Calculations on triclinic Na2BeGeSe3S (P1) with GGA-PBEsol yield an average volume per atom of 22.8 Å³ per atom.

Calculations on trigonal Ga5Sb3N6As2 (P3m1) (on the lattice of Ga5Al3N6As2) with r²SCAN yield a density of states within about 0.4 eV of the Fermi energy of 0.164 states/eV per atom.

With r²SCAN+rVV10, we obtain for HgPb3Sn2Te6 (C2/m) (remark: doubtful: it includes the strain energy of another functional's geometry) a formation energy from the elements of -0.33 eV per atom.

Calculations on BaInSiH (P3m1) (on the lattice of BaInGeH) with HSE06 yield an average nearest-neighbor distance of 2.319 Å and an average distance from the Si site to its 3 nearest neighbors of 2.680 Å.

Calculations on rhombohedral ScInS2 (R-3m) (-0.5% biaxial strain in the (0001) plane) with r²SCAN yield an average volume per atom of 22.6 Å³ per atom.

With HSE06, we obtain for tetragonal AuZn2Ga (P4/mmm) a theoretical energy band gap of 0.00 eV.

With GGA-PBEsol, we obtain for orthorhombic TiV2Si6 (C222) (on the lattice of TiNb2Si6) a λ of 0.240 and a 300 K electron mean free path of 10.02 nm.

With LDA, we obtain for rhombohedral SrIrGe2 (R-3m) (+0.75% biaxial strain in the (0001) plane) an average volume per atom of 20.4 Å³ per atom.

Calculations on Zn4S3Se (Cm) with LDA yield an average volume per atom of 19.8 Å³ per atom.

With r²SCAN, we obtain for orthorhombic RhCuAg4 (Pmmm) a density of states within about 0.2 eV of the Fermi energy of 0.453 states/eV per atom, a spin polarization around the Fermi energy of -33.19 %, a G_Hill of 36.62 GPa, an aggregate Young's modulus Y (VRH) of 100.3 GPa, a largest single-site spin moment (m_max) of 0.738 Bohr magnetons and an isotropic Poisson ratio (VRH) of 0.369.

Calculations on cubic MgNbIrNi (F-43m) with LAK yield a density of states within about 0.2 eV of the Fermi energy of 0.730 states/eV per atom and an average Fermi velocity of 3.454 10⁵ m/s.

Calculations on tetragonal MgZn2O3 (I-4m2) (-0.75% biaxial strain in the (110) plane) with rigid-ion Morse (force field) yield an average volume per atom of 11.8 Å³ per atom.